Simulation summary

formula	symmetry	case	method	remark	result
LuZrSbO6	P312, No. 149	-	vdW-DF-C09	-	enthalpy of formation -2.75 eV atom⁻¹
FeZn2Al6	P-62m, No. 189	-	DFT-HSE06	-	calculated bandgap energy 0.00 eV
Ti3Co2PdSi3	Amm2, No. 38	-	MS2	-	density of electronic states g(E) within roughly 0.2 eV on either side of the Fermi level 0.706 states/eV per atom
GaMnIr2	P4/mmm, No. 123	-	PBEsol+SOC	-	density of electronic states g(E) within roughly 0.2 eV on either side of the Fermi level 0.447 states/eV per atom; maximum local spin moment 3.346 Bohr magnetons; maximum absolute local orbital moment 0.092 Bohr magnetons
TiMo3Se6Te2	Cm	-	PET-MAD-S 1.6 (machine-learned potential)	doubtful: it includes the strain energy of another functional's geometry	enthalpy of formation -0.71 eV atom⁻¹
Li4TiS4	I-42m, No. 121	-	PET-OMAD-S (machine-learned potential)	-	enthalpy of formation -1.33 eV atom⁻¹
NiCu10Al3	P3m1, No. 156	at 16 GPa	DFT-r2SCAN	doubtful	density of electronic states g(E) within roughly 0.4 eV on either side of the Fermi level 0.356 states/eV per atom
BiOCl	-	sheet	SCAN	-	electron affinity 4.69 eV
AgTlGeF6	F-43m, No. 216	on the lattice of NaTlGeF6	DFT-PBEsol	-	Poisson's ratio from the Hill-averaged bulk and shear moduli 0.443
Au2In2Sb	P-3m1, No. 164	-2% biaxial strain in the (0001) plane	DFT-r2SCAN	-	lattice constant a 4.371 Å; length of lattice vector c 7.216 Å; mass density 10.37 g cm⁻³; ⟨dNN⟩ 2.800 Å; shortest Au–neighbor distance in the first coordination shell 2.765 Å; d_max from Au to its first coordination shell 3.067 Å
CaTiSeO6	P312, No. 149	on the lattice of CaGeSeO6	DFT-r2SCAN	-	c33 157.1 GPa; c44 51.91 GPa; Poisson's ratio from the Hill-averaged bulk and shear moduli 0.320; aggregate compressional wave velocity VP 7.248 km/s; S-wave velocity of the polycrystalline material 3.731 km/s; Debye temperature ΘD from the average sound velocity 548.5 K
BaMoF6	R-3, No. 148	+2.25% shear strain between [11-20] and [0001]	DFT-r2SCAN	doubtful: the average over energy may be far from the value at the Fermi level itself, and can even change the other way	density of electronic states g(E) within roughly 0.2 eV on either side of the Fermi level 0.997 states/eV per atom
Fe4PtPd3	P4/mmm, No. 123	-	DFT-r2SCAN	-	average volume per atom 13.7 A^3/atom
Cu2Sc3AlO8	R-3m, No. 166	-	SevenNet-l3i5 (machine-learned potential)	-	enthalpy of formation -2.45 eV atom⁻¹
Hf2MoSi2	C2/m, No. 12	-	DFT-PBEsol	-	calculated bandgap energy 0.00 eV
Zr3NiLiCuAl3	P-62c, No. 190	at 12 GPa	vdW-DF2	-	density of electronic states g(E) within roughly 0.4 eV on either side of the Fermi level 0.644 states/eV per atom